Calculations on monoclinic GeO8Si3 (space group C2) (+1% biaxial strain in the (100) plane) with PBE yield a theoretical band gap of 5.01 eV. Calculations on orthorhombic Ge4SiSn (space group Imm2) (+1% biaxial strain in the (001) plane) with PBE yield a theoretical band gap of 0.00 eV.